DFT results

formula, space group, system, method, remark, result
Nb2MoZn, P4/mmm, "Cu substituting for Zn, 10% Cu", DFT-r2SCAN, -, average DOS within approximately ±0.4 eV of the Fermi level 0.543 states/eV per atom
Fe3Ga2 (10-11) surface, #166, film thickness 10.1 Å, HSE12, doubtful: it includes the strain energy of another functional's geometry, specific surface energy 1.26 J/m2
Ta5Co, C2/m, -, MACE-MPA-0 (machine-learned potential), -, ΔEf -0.02 eV atom⁻¹
VSn2Se6, #162, "sheet, 1-layer", r²SCAN+rVV10, doubtful: it includes the strain energy of another functional's geometry, ΔEf -0.43 eV atom⁻¹